Calculated properties

According to harmonic transition-state theory on optB88-vdW//rev-vdW-DF2, the reaction MoH2Cp2* + O* → MoH2(Cp)* + cyclo[CH(O)CHCHCHCH]* on Mo(321) (remark: the same calculation in rev-vdW-DF2 missed its lab check on barriers; an adsorbate's ring lies on the surface, and has nearly left its metal; the path's real top is probably higher; only an estimate, as no saddle converged) has a log10 of the forward rate constant in s⁻¹ (200 °C, per site at unit coverages) of -12.1, a log10 of the forward rate constant in s⁻¹ (300 °C, per site at unit coverages) of -7.7 and a log10 of the forward rate constant in s⁻¹ (400 °C, per site at unit coverages) of -4.7.

According to harmonic transition-state theory on RPBE//rev-vdW-DF2, Si$_2$H$_6$(ads) → SiH$_3$SiH$_2$(ads) + H(ads) on Rh(211) at a Cl precoverage of 5.6 nm⁻² (slab cell with a surface area of 1.07 nm²) (remark: an adsorbed state may be short-lived; only a state on top of the layer, and a chemisorbed one may have been missed; it may split as it lands; the saddle has no imaginary mode on a rigid slab; the saddle is mainly another motion than the bond's breaking; the reactant is unbound in this method, so this means little) has a log10 of the forward rate constant in s⁻¹ (200 °C) of 9.0, a log10 of the forward rate constant in s⁻¹ (300 °C) of 9.5 and a log10 of the forward rate constant in s⁻¹ (400 °C) of 9.8.